Within r²SCAN, Pb2LuOsO6 (space group P21/c) is found to have a max. atomic moment of 1.31 μ_B, a saturation magnetisation μ_0M_s of 0.00 T and a lowest energy among non-FM spin configurations, referenced to FM of -73 meV per magnetic atom.

Within r²SCAN+U, Mn6Rb5F17 (space group Immm) is found to have a max. atomic moment of 4.23 μ_B.

Ir5VScB3 (space group Cmmm) was studied in PBE, where its max. atomic moment equals 1.39 μ_B, its saturation magnetisation μ_0M_s equals 0.00 T, its abs(P(EF)) equals 0.0 % and its lowest energy among non-FM spin configurations, referenced to FM equals -36 meV per magnetic atom.

Within r²SCAN+rVV10, MoNa3Cl6 (space group P63/mcm) is found to have a max. atomic moment of 2.06 μ_B, a saturation magnetisation μ_0M_s of 0.00 T and a lowest energy among non-FM spin configurations, referenced to FM of -2 meV per magnetic atom.